Calculated properties

Q: What does r²SCAN+rVV10 give for CsAgBrCl (P4/nmm)?
A: The magnetization M is 0.0 μ_B/atom.

Task: estimate the r²SCAN result for yttrium sulphate (Y2(SO4)3) (C222).
Answer: magnetization M 0.0 μ_B/atom

Task: estimate the HSE06+D3 result for GeAsH (P3m1).
Answer: magnetization M 0.0 μ_B/atom

Q: What does HSE06 give for K2RhInH6 (R3m)?
A: The magnetization M is 0.0 μ_B/atom.